{"compound": "cubic La₃CuCl₃", "space_group": "Pm3̄m, #221", "method": "r2SCAN+rVV10", "density [g/cm³]": 4.79, "cohesive energy [eV/atom]": 4.65, "states at Fermi level [per eV per atom]": 0.902}
{"compound": "monoclinic Y₆B₇F₆", "space_group": "C2/m, #12", "method": "r2SCAN+rVV10", "volume [Å³/atom]": 13}
{"compound": "orthorhombic NaLi₂H₃", "space_group": "Immm, #71", "method": "DFT-r2SCAN", "density [g/cm³]": 1.08, "cohesive energy [eV/atom]": 2.24}
{"compound": "AlB", "space_group": "P63/mmc", "method": "r2SCAN, for the best-conducting or the mean polarisation", "energy of the lowest plasmon for the best-conducting or the mean polarisation [eV]": 5.43}
{"compound": "Ti3Mo", "space_group": "Cmcm", "method": "DFT-r2SCAN", "remark": "the magnetic order is undecided", "magnetic moment [μB/atom]": 0.0}
{"compound": "orthorhombic CaBr₂ (calcium bromide)", "space_group": "Pnma, #62", "method": "DFT-r2SCAN", "formation energy [eV/atom]": -2.2, "expt.": "CaBr2 (CaCl2 type, Pnnm): formation enthalpy -683 kJ/mol"}
{"compound": "cubic perovskite barium stannate", "method": "DFT-r2SCAN", "electronic permittivity": 4.35, "lowest optical vibration at Γ [cm⁻¹]": 132, "highest vibration at Γ, with the longitudinal shift [cm⁻¹]": 710, "mean frequency of the polar vibrations [cm⁻¹]": 183, "expt.": "electronic permittivity 3.39 (cubic perovskite, single crystal, melt-grown, ellipsometry)"}
{"compound": "tetragonal Nb₂N₃", "space_group": "P4̄m2, #115", "method": "linear response in PBEsol", "electron-phonon coupling λ": 0.58}
{"compound": "cubic LiNbRhIn", "space_group": "F4̄3m, #216", "method": "HSE06, on the structure from r2SCAN, of the electrons alone", "refractive index in HSE06": 4.760, "birefringence in HSE06": 0.000}
{"compound": "orthorhombic Al₄Sb₂O₉", "space_group": "Pbam, #55", "method": "DFT-r2SCAN", "volume [Å³/atom]": 12}
{"compound": "alpha-antimony telluride", "method": "DFT-HSE06", "theoretical least direct gap [eV]": 0.43}
{"compound": "YAgCd", "space_group": "P-62m", "method": "DFT-PBEsol", "density [g/cm³]": 7.72, "states at Fermi level [per eV per atom]": 0.73}